Calculated properties

According to r2SCAN on HSE06 geometries, a Ti interstitial defect in 4H-SiC (4H polytype, charge 0, spin 1, about Cs symmetry, nucleus: Ti with 6 C at 2.13 to 2.36 Å and 6 Si at 2.20 to 2.46 Å, part of the defect and with the most spin) (remark: transition-metal guests' couplings missed their lab check; the ground state is unsure; the orbital term is left out, and may be large; in a test radical the isotropic part was over 25% off the all-electron value) has a dipolar hyperfine constant T for ⁴⁷Ti (A∥ = a_iso + 2T) of -2.75 MHz.
According to B2GP-PLYP-D3(BJ)//ωB97X-D3(BJ), gaseous TiCl(OH)2⁻ (triplet, anion of: chlorodihydroxotitanium) (remark: the singlet is spin-contaminated, so the true gap may differ much; a ground state's spin is unsure) has an E(singlet) − E(triplet) of 0.17 eV.
At the HSE06 level, a substitutional S atom in diamond cubic Si [Fd-3m, cubic] (charge +1, spin 1/2, about C3v symmetry, nucleus: Si with 3 Si at 2.35 Å and 1 S at 2.45 Å, with the most spin, mean of 3 alike) (remark: the isotropic part lacks core polarization) shows an A_iso(²⁹Si) of -27.5 MHz and an axial spin-dipolar term b of the ²⁹Si A-tensor (A∥ = a_iso + 2b) of -12.5 MHz.
At the LAK ΔSCF on r2SCAN geometries level, an O atom (neighbours In at 2.10 Å (which has 5 O), In at 2.19 Å (5 O), In at 2.20 Å (6 O), In at 2.22 Å (6 O)) in amorphous InGaZnO_x (In/Ga/Zn molar ratio 3/1/2) (no defects, quench #1) (remark: not checked against measurements; a learned potential made the glass) shows an oxygen 1s core-level binding energy minus its mean value in the film without defects of 0.25 eV.
At the r2SCAN level, polar orthorhombic (Pca21) ZrO2 with La on 6.25% of the cation sites and Ta on 6.25% of the cation sites ((001) film, in-plane biaxial strain -2%, a single quasi-random Zr28La2Ta2O64 configuration) (remark: not checked against measurements) shows a lattice parameter a of 5.202 Å, a lattice parameter b of 5.005 Å and a c of 5.201 Å.
According to r2SCAN, interstitial oxygen in amorphous indium zinc oxide (In:Zn = 5:1) (at a site where it rests at charge 0 as a peroxide ion, with O bonded to In at 2.26 Å, In at 2.33 Å, and O bonded to Zn at 2.06 Å, In at 2.29 Å, In at 2.36 Å, Fermi level at the conduction band minimum, against ½O2) (remark: a learned potential made the glass; not checked against measurements, and a related check on crystals missed; one site in one model) has a defect formation energy, q = 0 of 0.08 eV and a defect formation energy, q = -2 of -0.41 eV.
According to r2SCAN+rVV10, one CO2 molecule in organosilicate glass (SiCOH) with one methyl group to three Si (modelled as Si30C10O55H30) (at one cell's lowest site, centred 3.04 Å from the nearest atom of the undisturbed glass, closest contact O to H 2.82 Å, at rest) (remark: the glass is a bond-switching model) has a net Bader charge on the molecule of -0.02 e, a r_max (longest bond in the molecule) of 1.169 Å, a largest single-atom displacement of the glass network of 0.13 Å and a strain energy E_strain of the host glass of 0.01 eV.
According to RPBE//rev-vdW-DF2, Ti(CH3CH(CH3)O)3(NH3) adsorbed on N/Ti-terminated TiN(100) (remark: the same calculation in rev-vdW-DF2 missed its lab check) has a formation energy (reference states: Ti(s), CH4(g), H2O(g), NH3(g), H2(g)) of 4.85 eV.
At the HSE06 level, polar orthorhombic (Pca21) HfO2 with Mg on 3.12% of the cation sites and compensating vacancies on 1.56% of the O sites (stress-free, one quasi-random Hf31MgO63 cell, single domain, axis 1 the long one and 3 along the polarization as counted from fluorite) (remark: not checked against measurements) shows a C44 of 92 GPa, a C55 of 82 GPa and a C66 of 124 GPa.
According to transition-state theory on optB88-vdW//r2SCAN+rVV10 (no better than guessing on published processes), the initial uptake of dichlorobis(cyclopentadienyl)hafnium after the inhibitor aniline (100 Pa; a full layer wherever it stays) on clean Cu(111) compared with amorphous SiO2 with an OH density of 4.1 nm⁻² (precursor pressure of 10 Pa) (remark: r2SCAN+rVV10 missed its lab check on sticking probabilities; first steps on ideal surfaces, not a film's selectivity; one patch of a glass that a learned potential made; the limits are for a further step that takes 1 s or no time; the reference surface relaxed to a lower form; the slab has a lower form; this approach missed its lab check on selectivity; uptake on Cu(111) may be too low; uptake on SiO2 may be too low) has a lower limit of the common logarithm of the Cu(111)-to-SiO2 uptake-rate ratio at 150 °C of -9.2, a lower limit of the common logarithm of the Cu(111)-to-SiO2 uptake-rate ratio at 250 °C of -8.5, a lower limit of the common logarithm of the Cu(111)-to-SiO2 uptake-rate ratio at 350 °C of -7.0, an upper bound on log10 of the uptake-rate ratio, Cu(111) to SiO2, at 150 °C of -0.9, an upper bound on log10 of the uptake-rate ratio, Cu(111) to SiO2, at 250 °C of -0.4 and an upper bound on log10 of the uptake-rate ratio, Cu(111) to SiO2, at 350 °C of 0.0.
According to rev-vdW-DF2//r2SCAN+rVV10, the reaction O-H* + MoO2Br2 → O-MoO2Br* + HBr on amorphous HfO2 surface bearing 6.7 OH groups per nm² (cell footprint 1.19 nm²) (remark: r2SCAN+rVV10 missed its lab check on barriers; one patch of a glass that a learned potential made) has an activation barrier relative to the adsorbed state of 0.81 eV and an energy of the transition state with respect to the separated reactants of -0.75 eV.
According to ωB97M-V without VV10//ωB97X-D3(BJ), gaseous SnMe2(vinyl) (name: dimethyl(vinyl)tin) has a total dipole moment of 0.31 D.
According to transition-state theory on optB88-vdW//r2SCAN+rVV10, the reaction O-H* + Hf(NMe2)4 → O-Hf(NMe2)3* + HNMe2 (Hf(NMe2)4 = tetrakis(dimethylamido)hafnium) at a full inhibitor layer of bis(dimethylamino)dimethylsilane (bound by SiMe2(NMe2)2 + H* → SiC4H12N* + C2H7N; 0.7 per nm²) on methylated a-SiO2 slab modeling SiOCH, bearing 2.8 Si-CH3 groups and 1.4 OH groups per nm² (1.45 nm² slab cell, gas phase at 10 Pa) (remark: not checked against measurements; one patch of a glass that a learned potential made; the slab may have a lower form; with estimated vibrations) has an E_A (Arrhenius) for volatile product desorption at 250 °C of 0.72 eV and a common logarithm of k_des in s⁻¹ for the volatile product at 250 °C of 10.8.
At the rev-vdW-DF2 on r2SCAN+rVV10 geometries level, Sr adatom on free-standing 1H-WS2 monolayer with a W monovacancy (remark: not checked against measurements; leaving the opening costs more) shows a barrier to cross the sheet from its landing position of 1.26 eV.
At the PBEsol ΔSCF on HSE06 geometries level, an O atom (bonded to 3 Al at 1.78 to 2.00 Å; 6.4 Å from the defect's centre; 5.0 Å into the amorphous Al2O3 from the interface at the Ga face (0001) of Al0.25Ga0.75N) at an O vacancy (charge +1; spin moment 1 μB; 3.2 Å into the amorphous Al2O3 from the interface at the N face (000-1) of Al0.25Ga0.75N) in a stack of Al0.25Ga0.75N(0001) with an overlayer of Al2O3 (remark: atoms' shifts narrowly missed their lab check; one small model of the interface; the glass has partly ordered; the mean of any spin-split line) shows an O 1s chemical shift from the average binding energy in the bulk-like region of the amorphous Al2O3 in the absence of the defect of -0.11 eV.
According to HSE06 on r2SCAN geometries, a Zn atom (bonded to 4 O; to 5 O without the defect; 2.64 Å from the defect) at an O vacancy holding one H (charge +1; as H on metal; the missing O was bonded to 1 In and 3 Zn; nearest metals Zn at 1.9 Å, In at 1.9 Å, Zn at 2.1 Å, Zn at 2.6 Å and Zn at 3.3 Å) in amorphous In-Zn oxide (In:Zn = 1:1) (remark: such values missed their lab check; a learned potential made the glass) has a ⁶⁷Zn quadrupole coupling C_Q (eQV_zz/h) of 21.4 MHz.
At the LDA level, HfO2:Sr (9.38 cat%) in the monoclinic P21/c phase with compensating V_O on 4.69% of sites (zero external stress, random alloy modelled by one Hf29Sr3O61 SQS) shows a mean static k value at fixed strain of 17.2, a lowest eigenvalue of the clamped static dielectric tensor of 14.9, an intermediate principal static dielectric constant at constant strain of 17.8 and a greatest principal value of the static relative permittivity tensor at zero strain change of 18.9.
According to optB88-vdW//rev-vdW-DF2, the reaction of adsorbed cyclo[C(CH2)CHCHCHCH] with adsorbed O to adsorbed cyclo[C(CH)CHCHCHCH] and OH on Rh(211) (remark: not checked against measurements) has an energy change of the surface reaction, each species adsorbed on its own of 0.31 eV.
According to TASK, an H interstitial near the interface of fully strained Al0.25Ga0.75N on GaN(0001) (5.0 Å into the Al0.25Ga0.75N from interface 1, the Ga face, (0001), of GaN against Al0.25Ga0.75N, bonded to 1 N at charge +1, bonded to 1 Al + 2 Ga at charge -1) (remark: one site in one model; one charge is only metastable; the same calculation in HSE06 missed its lab check) has a trap energy E_T − E_V for the +1/0 transition, with respect to the GaN valence band of 3.26 eV.
According to PBEsol, Si substituting for Co at the coincidence interface of Si-terminated CoSi2(111) with bcc Ta(110) (one antisite atom per 1.22 nm², matched at 5:8 surface cells, rotated by 24.7°, Ta strained by 0.5% and -1.5%) (remark: the same calculation in r2SCAN missed its lab check; an idealized interface, with no sites tried inside the Ta; the conductor would break within itself first) has a Rice–Wang ΔW_sep per antisite atom, antisite on the CoSi2 fracture surface (negative = embrittling) of -1.19 eV.
At the PBEsol with spin–orbit coupling + Landauer transport level, Sc solute at the Ir Σ5(210)[001] STGB (fcc) (replacing Ir, 1.21 solute atoms per nm²) (remark: the same calculation in r2SCAN missed its lab check on pure metals' clean boundaries; may not be converged) shows a solute contribution to the specific grain boundary resistance of 0.062 fΩ m², an area-specific resistance of 0.559 fΩ m², a mean electron reflection probability of 52.2 % and an areal Landauer conductance of 0.9340 ×10¹⁵ S/m².
At the PBEsol (partly with r2SCAN force constants) + T-matrix and Boltzmann transport level, Al on the In site in zinc-blende InAs (uncharged) (remark: the same calculation in r2SCAN missed its lab check; the host's gap nearly or wholly closes in this functional) shows a lattice thermal conductivity at 300 K for a defect concentration of 1 × 10¹⁷ cm⁻³ of 20.8 W m⁻¹ K⁻¹, a lattice thermal conductivity κ_L (300 K, 1e18 defects/cm³) of 20.7 W m⁻¹ K⁻¹, a lattice heat conductivity for 1 × 10¹⁹ defects per cubic centimeter at 300 K of 20.0 W m⁻¹ K⁻¹, a lattice thermal conductivity at 300 K for a defect concentration of 1 × 10²⁰ cm⁻³ of 16.0 W m⁻¹ K⁻¹ and a lattice part of the thermal conductivity at 300 K with 1 × 10²¹ defects per cm³ of 8.21 W m⁻¹ K⁻¹.
At the HSE06 level, N_O in amorphous Ga-Zn oxide (Ga:Zn = 1:2) (in place of an O atom that was bonded to four Zn atoms at 1.95, 1.97, 2.00 and 2.02 Å) (remark: a learned potential made the glass; not checked against measurements, and a related check on crystals missed; one site in one model) shows a (-/+) CTL above the VBM of 1.74 eV.
At the HSEsol level, Y on the Sn site in rutile SnO2 [P42/mnm, tetragonal] (lowest-energy configuration for each charge state) (remark: not checked against measurements) shows a (-/0) CTL above the VBM of 0.46 eV, a pressure derivative of the (0/-1) level position above the valence-band maximum of -2 meV/GPa and a d[E_C − ε(0/-1)]/dP of 56 meV/GPa.